When an H atom (neighbours Ga at 1.59 Å (which has 3 O), Ga at 1.98 Å (3 O); nearest O at 2.44 and 2.67 Å) at an O vacancy holding one H (charge 0; as H on metal; the missing O was bonded to 3 Ga and 1 Zn; nearest metals Ga at 1.6 Å, Ga at 1.9 Å, Ga at 2.3 Å, Zn at 2.7 Å and Ga at 3.4 Å) in amorphous Ga-Zn-O with Ga:Zn = 5:1 is calculated with r2SCAN (remark: a learned potential made the glass; this form is never the stable one in HSE06), the l = 0 component of the spin population in the atom's PAW augmentation sphere is 0.019 electrons.
When H (interstitial) at the NiSi$_{2}$/3C-SiC coincidence interface ((111)∥(111), both Si-terminated) (one solute atom per 1.13 nm², with SiC strained 2.9% and 2.9% to fit a 9:13 surface-cell match at 13.9° rotation) is calculated with RPBE (remark: not checked against measurements; an idealized interface, with no sites tried inside the SiC), the segregation energy at the most stable site, relative to an interstitial site in bulk NiSi$_{2}$ (negative = favourable) is -1.19 eV.